First-principles data

Formula, Space group, Case, Functional, Remark, Result
HgCd2BeSe4, "Pm, no. 6", -, revPBE, -, electron effective mass 0.08 electron masses
WSi, "Cmmm, no. 65", -, r2SCAN, -, volume 14.3 Å³ per atom
Cs3AuTe, P63/mmc, -, PBE, -, hole mass (harmonic mean over directions) 2.775 m_e
Be2LiGe2, "P4/nmm, no. 129", -, PET-MAD-S 1.6 (machine-learned potential), -, bulk modulus 71 GPa
β-CrPO4, -, -, LDA, not the ground state, magnetic moment 0.50 μB per atom
Ga6As3PSb2, P1, +1.5% biaxial strain in the (001) plane, PBEsol, -, "energy relative to the unstrained cell 4.454 meV/atom; mean in-plane stress, positive in tension 2.013 GPa"
PbHgSe2, P-6m2, -, r2SCAN+rVV10, doubtful, lattice constant c 17.81 Å
Re2Si, I4/mmm, -, PBE, -, lowest optical phonon at the zone centre (negative if imaginary) 157.8 cm⁻¹